Si2H6* → 2 SiH3* on N(CH3)2-precovered Mo(110) (4.5 N(CH3)2/nm²), in-plane cell area 1.12 nm² by harmonic transition-state theory on r2SCAN+rVV10//rev-vdW-DF2 (remark: the same calculation in rev-vdW-DF2 missed its lab check on clean surfaces' barriers; the layer rearranges into a higher form than its reference, and a lower one may exist; only an estimate, as no saddle converged) -> log10 of the reverse rate coefficient in s⁻¹ per surface site at 300 °C, for unit coverages of the reacting species -22.9
MoH2* + H* → MoH* + H2* on the Si-terminated (10-11) surface of hexagonal MoSi2 by harmonic transition-state theory on rev-vdW-DF2 (remark: this method missed its lab check on barriers; the saddle is only one stage's, and another may be higher; DFT didn't follow the whole path) -> log10 of the reverse rate coefficient in s⁻¹ per surface site at 300 °C, for unit coverages of the reacting species 10.1
reaction Ru(CH2CHCH2)2(cod)* → Ru(CH2CHCH2)(CH2CHCH)(cod)* + H* on Ru(0001), cod: 1,5-cyclooctadiene by harmonic transition-state theory on RPBE//rev-vdW-DF2 (remark: it probably has a faster way to split) -> log10 of the reverse rate coefficient in s⁻¹ per surface site at 300 °C, for unit coverages of the reacting species -1.7, log10 of the reaction probability per gas-surface collision at 300 °C -9.6